Calculated properties

monoclinic ordered Mn2Ga0.5Al0.5B2 [C2/m]
functional: WC
net magnetic moment μ: 0.2 μB/atom

orthorhombic MnV7O12F4 [Amm2]
functional: PBE+U
net magnetic moment μ: 0.6 μB/atom

MoFeB [P-62m]
functional: vdW-DF-cx
net magnetic moment μ: 0.4 μB/atom

tetragonal CoScLa2O6 [P4/mmm], at 3 gigapascals
functional: revPBE
net magnetic moment μ: 0.1 μB/atom

monoclinic MnCa3Si2O8 [C2/c]
functional: PBE+U
net magnetic moment μ: 0.4 μB/atom

Bi2MnGeTe5 [P3m1]
functional: rev-vdW-DF2
net magnetic moment μ: 0.6 μB/atom

Li4RuCoO6 [C2]
functional: r2SCAN
net magnetic moment μ: 0.0 μB/atom

tetragonal VHfS4 [P-4m2]
functional: TPSS
net magnetic moment μ: 0.2 μB/atom

triclinic Ni4Cr2Na5O12 [P-1]
functional: r2SCAN
net magnetic moment μ: 0.4 μB/atom

orthorhombic TiCaAsBr [Pmm2]
functional: r2SCAN
net magnetic moment μ: 0.5 μB/atom

AgCrSSe [R3m]
functional: LDA
net magnetic moment μ: 0.8 μB/atom

tetragonal MnKP [P4/nmm], under biaxial strain of -1.5% in the (001) plane
functional: LDA
remark: not the ground state
net magnetic moment μ: 0.5 μB/atom

VNbS4, sheet
functional: PBE
net magnetic moment μ: 0.3 μB/atom

tetragonal ZnCuMg2O4 [P4mm], at the lattice parameters of Mg2CdZnO4
functional: PBE
net magnetic moment μ: 0.1 μB/atom

cubic Co3Ag [Pm-3m]
functional: PBE
net magnetic moment μ: 1.3 μB/atom

kappa-AlFe3C
functional: PBE
net magnetic moment μ: 0.6 μB/atom